PBE0-D3(BJ)//ωB97X-D3(BJ) predicts that the gas-phase dissociative ionization e⁻ + SiCl3(dmae) → SiCl3 + dmae⁺ (rearranged) + 2 e⁻ (dmae: 2-dimethylaminoethoxo) (remark: not checked against measurements) has a 0 K thermochemical threshold energy of 9.75 eV.